We ran LDA on chromium monoboride (CrB) [Cmcm, orthorhombic] (shear strain of +2.25% between the [001] and [010] directions) and found that its lowest optical phonon at the zone centre (negative if imaginary) is 290.8 cm⁻¹.